Within r²SCAN+U+rVV10, MnSnVO6 [P42nm] is found to have a formation energy of -2.1 eV/atom.
Within r2SCAN, AlCr2Te4 [P-3m1] is found to have a formation energy of -0.5 eV/atom.
monoclinic Ir2WO7 [P21/c, no. 14] was studied in r²SCAN+rVV10, where its formation energy equals -1.5 eV/atom.
rhombohedral Sc6Si [R-3, no. 148] was studied in r2SCAN, where its formation energy equals 0.0 eV/atom.